DFT results

With r2SCAN, we obtain for Hg2MgSe5Zn2 (I-4m2, No. 119) a me* of 0.09 mₑ.
Calculations on AgBiCl6Rb2 (I4/m, No. 87) with PBEsol yield a me* of 0.51 mₑ.
With MS-B86bl, we obtain for Ag8Sn (I4/mmm, No. 139) an E_form of -0.02 eV/atom.
Calculations on a neutral missing Fe atom (VFe) (site 4 of 5) in Co5Fe5NiPt (Imm2, No. 44) (calculated in a cell of 24 atoms) with r2SCAN yield a D(E) averaged from about 0.4 eV below to about 0.4 eV above EF of 0.546 states/eV per atom, a spin polarisation in the vicinity of the Fermi level of -55.35 %, a total spin moment ms of the cell of 46.42 μ_B and a max. atomic spin moment ms of 3.199 μ_B.